## isolated Ni adatom on Cu(110) under 1.5% biaxial compressive strain
r²SCAN+rVV10 results
adatom–Cu bond length (shortest) at the lowest-barrier diffusion transition state: 2.28 Å
adatom z coordinate at the saddle point of the easiest hop, with the clean surface's topmost atom at z = 0: 0.81 Å
Bader charge at the transition state of the lowest-barrier hop: -0.05 e
magnitude of the adatom's Hirshfeld magnetic moment (spin only) at the easiest hop's transition state: 0.67 μ_B